Calculated properties

Task: estimate the transition-state theory on r2SCAN+rVV10 result for the reaction Si-H* + B(OEt)3 → Si-B(OEt)2* + EtOH (ligand exchange on a hydrogen-ended surface) on hydrogen-passivated Si(100)-2×1 surface with one H bonded to each dimer Si atom (simulation cell of area 1.18 nm²) (remark: not checked against measurements).
Answer: log10 surface reaction rate constant (s⁻¹, from the adsorbed state, 100 °C) -13.5, log10 surface reaction rate constant (s⁻¹, from the adsorbed state, 200 °C) -7.9, log10 surface reaction rate constant (s⁻¹, from the adsorbed state, 300 °C) -4.2 and log10 surface reaction rate constant (s⁻¹, from the adsorbed state, 400 °C) -1.7

Task: estimate the transition-state theory on r2SCAN+rVV10 result for the reaction O-InMe(dmp)* + H2O → O-In(OH)(dmp)* + CH4 (co-reactant's ligand exchange; following O-H* + InMe2(dmp) → O-InMe(dmp)* + CH4; the grafted In is bonded to one O of the surface; dmp = 3-dimethylaminopropyl) on SiO₂(101) (α-cristobalite, 4.9 single silanols/nm²) (simulation cell of area 1.63 nm²) (remark: this method missed its lab check on barriers).
Answer: log10 surface reaction rate constant (s⁻¹, from the adsorbed state, 300 °C) 2.3 and log10 surface reaction rate constant (s⁻¹, from the adsorbed state, 400 °C) 3.8

Q: What does transition-state theory on rev-vdW-DF2//r2SCAN+rVV10 give for the reaction B(C2H5)3(g) + H* → B(C2H5)2* + C2H6(g) (exchange with a surface group; the molecule's C atom bonds to the surface group's H atom, and the rest of the molecule stays on the surface) at a surface Al atom on AlN (0001) surface, H-covered (H on three of every four top atoms, 1.00 nm² cell) (remark: not checked against measurements)?
A: The log10 surface reaction rate constant (s⁻¹, from the adsorbed state, 1100 °C) is 8.0, the log10 surface reaction rate constant (s⁻¹, from the adsorbed state, 1350 °C) is 8.7 and the log10 surface reaction rate constant (s⁻¹, from the adsorbed state, 1600 °C) is 9.2.

Task: estimate the transition-state theory on HSE06-D3(BJ)//r2SCAN+rVV10 with a ωB97M-V cluster correction result for the reaction N-SiH2(SiH3)* + NH3 → N-SiH2(NH2)* + SiH4 (co-reactant's ligand exchange; following N-H* + Si3H8 → N-SiH2(SiH3)* + SiH4; the grafted Si is bonded to one NH of the surface) on β-phase Si₃N₄(0001) at coverages of 6.0 NH₂ nm⁻² and 6.0 NH nm⁻² (simulation cell of area 1.50 nm²) (remark: r2SCAN+rVV10 missed its lab check on barriers).
Answer: log10 surface reaction rate constant (s⁻¹, from the adsorbed state, 300 °C) 1.1 and log10 surface reaction rate constant (s⁻¹, from the adsorbed state, 400 °C) 2.6

Task: estimate the transition-state theory on RPBE//r2SCAN+rVV10 result for the etch step (*Ge)2(*GeH)Ge(OH) + H2O(g) + NH3(g) → (*Ge)(*GeH)Ge(OH)2 + *GeH + NH3(g) (H2O breaking the Ge-Ge back bond, with NH3 as the proton's relay) on hydrogen-passivated Ge(100)-2×1 surface with one hydrogen atom on each dimer atom (in-plane cell area of 1.28 nm²) (remark: r2SCAN+rVV10 missed its lab check on barriers; a barrierless path may exist).
Answer: log10 of the elementary-step rate constant in s⁻¹ from the adsorbed state at T = 25 °C -20.1

Task: estimate the transition-state theory on rev-vdW-DF2//r2SCAN+rVV10 result for the reaction W(CO)6 → W(CO)5* + CO (neutral ligand's displacement) on hydroxyl-covered α-Al₂O₃(0001) surface bearing 15.3 bridging OH groups nm⁻² (surface supercell of 1.37 nm²) (remark: not checked against measurements; a lower path may exist).
Answer: log10 k_ads→TS (k in s⁻¹) at 300 °C -1.2 and log10 k_ads→TS (k in s⁻¹) at 400 °C 0.9

Task: estimate the transition-state theory on HSE06-D3(BJ)//r2SCAN+rVV10 result for the ligand transfer F* + Zn(C2H5)2 → C2H5* + ZnF(C2H5), which hands C2H5 to a top Hf atom (originally bonded to 6 F) on amorphous-phase HfF₄ (cell area 1.39 nm²) (remark: r2SCAN+rVV10 missed its lab check on barriers; one site of one small amorphous model; the products lie above the transition state).
Answer: log10 k_ads→TS (s⁻¹) at 150 °C, adsorbed state as reactant 10.1, log10 k_ads→TS (s⁻¹) at 250 °C, adsorbed state as reactant 10.5 and log10 k_ads→TS (s⁻¹) at 350 °C, adsorbed state as reactant 10.9

Task: estimate the transition-state theory on rev-vdW-DF2//r2SCAN+rVV10 result for the reaction AlMe3 → AlMe2* + Me* (dissociative adsorption) on bare wurtzite ZnO(10-10) (1.34 nm² cell) (remark: r2SCAN+rVV10 missed its lab check on barriers).
Answer: log10 k_ads→TS (k in s⁻¹) at 100 °C -3.4, log10 k_ads→TS (k in s⁻¹) at 200 °C 0.1, log10 k_ads→TS (k in s⁻¹) at 300 °C 2.4 and log10 k_ads→TS (k in s⁻¹) at 400 °C 4.0

Q: What does transition-state theory on r2SCAN+rVV10 give for the reaction F* + H* → HF(g) (recombinative desorption) at two top atoms that face each other across a trough (Ge-F and Sn-H) on otherwise hydrogen-terminated Ge(110) surface (surface supercell of 1.36 nm²) (remark: this method missed its lab check on barriers; the products lie above the transition state)?
A: The log10 of the rate constant in s⁻¹ at 300 °C is 2.8, the log10 of the rate constant in s⁻¹ at 400 °C is 4.3 and the log10 of the rate constant in s⁻¹ at 500 °C is 5.4.